First-principles data

With r2SCAN, we obtain for Li2TaNbO6 (R3, #146) a shortest Nb–O distance of 1.89 angstrom, a shortest Ta–O distance of 1.90 angstrom and a shortest Li–O distance of 2.03 angstrom.
With r2SCAN+U, we obtain for Co3(BO3)2 (Pnnm, #58) a shortest B–O distance of 1.37 angstrom and a shortest Co–O distance of 2.07 angstrom.
Calculations on Rb2AgAs3Se6 (P21/c) with r2SCAN+rVV10 yield a shortest As–Se distance of 2.33 angstrom, a shortest Ag–Se distance of 2.63 angstrom and a shortest Rb–Se distance of 3.42 angstrom.
With r2SCAN, we obtain for Ti3C2O (C2/m, #12) a shortest Ti–C distance of 2.09 angstrom and a shortest Ti–O distance of 2.19 angstrom.
With r2SCAN, we obtain for MnMoN2 (P6_3/mmc, #194) a shortest Mo–N distance of 2.12 angstrom and a shortest Mn–N distance of 2.20 angstrom.
With r2SCAN+rVV10, we obtain for PdIrTe4 (P2/m) a shortest Ir–Te distance of 2.64 angstrom and a shortest Pd–Te distance of 2.68 angstrom.
With r2SCAN+rVV10, we obtain for CuTe2Br (P21/c) a shortest Cu–Br distance of 2.46 angstrom and a shortest Cu–Te distance of 2.52 angstrom.
With r2SCAN+rVV10, we obtain for hexagonal GeSb2Te4 (R-3m) a shortest Ge–Te distance of 2.98 angstrom and a shortest Sb–Te distance of 2.99 angstrom.
With r2SCAN+U, we obtain for mullite-type YMn2O5 a shortest Mn–O distance of 1.86 angstrom and a shortest Y–O distance of 2.32 angstrom.
Calculations on NiSe2I (C2/m, #12) with r2SCAN+rVV10 yield a shortest Ni–Se distance of 2.32 angstrom, a dNN(Se–Se) of 2.38 angstrom and a shortest Ni–I distance of 2.57 angstrom.
Calculations on Tutton salt Tl2Cu(SeO4)2·6H2O with r2SCAN yield a shortest H–O distance of 0.98 angstrom, a shortest Se–O distance of 1.64 angstrom, a shortest Cu–O distance of 1.95 angstrom and a shortest Tl–O distance of 2.86 angstrom.
With r2SCAN+rVV10, we obtain for VPS4 (C2/m, #12) a shortest P–S distance of 2.25 angstrom and a shortest V–S distance of 2.37 angstrom.